Compound	Symmetry	Theory	Result
AgTa2Te4	Pm	r²SCAN+rVV10	5p-projected electron count per Te site in the occupied bands 4.3; normalized first moment of the occupied Te 5p projected density of states about EF -3.13 eV
FePtSbO6	P-31c	r²SCAN+U	3d-projected electron count per Fe site in the occupied bands 5.6; centre of gravity of the occupied Fe 3d states with respect to the top of the valence band -6.62 eV; 5d-projected electron count per Pt site in the occupied bands 7.6; centre of gravity of the occupied Pt 5d states with respect to the top of the valence band -3.84 eV; 5s-projected electron count per Sb site in the occupied bands 0.7; centre of gravity of the occupied Sb 5s states with respect to the top of the valence band -8.56 eV
Ba6Pt2AgAu	R3	r²SCAN	5p-projected electron count per Ba site in the occupied bands 6.0; normalized first moment of the occupied Ba 5p projected density of states about EF -14.21 eV; 5d-projected electron count per Pt site in the occupied bands 9.5; normalized first moment of the occupied Pt 5d projected density of states about EF -2.83 eV; 4d-projected electron count per Ag site in the occupied bands 9.9; normalized first moment of the occupied Ag 4d projected density of states about EF -4.99 eV
C7H12Cl3CuNO	P-1	r²SCAN+rVV10	2p-projected electron count per N site in the occupied bands 3.4; centre of gravity of the occupied N 2p states with respect to the top of the valence band -6.77 eV; 1s-projected electron count per H site in the occupied bands 0.6; centre of gravity of the occupied H 1s states with respect to the top of the valence band -5.55 eV; 3d-projected electron count per Cu site in the occupied bands 9.3; centre of gravity of the occupied Cu 3d states with respect to the top of the valence band -1.86 eV
CsSmCdTe3	Cmcm	r²SCAN+rVV10	5p-projected electron count per Cs site in the occupied bands 6.0; centre of gravity of the occupied Cs 5p states with respect to the top of the valence band -8.45 eV; 5d-projected electron count per Sm site in the occupied bands 1.9; 4d-projected electron count per Cd site in the occupied bands 10; centre of gravity of the occupied Cd 4d states with respect to the top of the valence band -8.50 eV; 5s-projected electron count per Te site in the occupied bands 1.8
Zr2RuPdBi2	I-42d	r²SCAN	6s-projected electron count per Bi site in the occupied bands 1.6; centre of gravity of the occupied Bi 6s states with respect to the top of the valence band -11.41 eV; 6p-projected electron count per Bi site in the occupied bands 3.6; centre of gravity of the occupied Bi 6p states with respect to the top of the valence band -3.16 eV
MnSO3·3H2O	P21/c	r²SCAN+U+rVV10	2p-projected electron count per O site in the occupied bands 5.0; centre of gravity of the occupied O 2p states with respect to the top of the valence band -4.56 eV
LiBa2AlSi2	Ibam	r²SCAN	5p-projected electron count per Ba site in the occupied bands 6.0; normalized first moment of the occupied Ba 5p projected density of states about EF -14.11 eV; 3p-projected electron count per Al site in the occupied bands 2.2; normalized first moment of the occupied Al 3p projected density of states about EF -4.12 eV; 3p-projected electron count per Si site in the occupied bands 3.9; normalized first moment of the occupied Si 3p projected density of states about EF -1.85 eV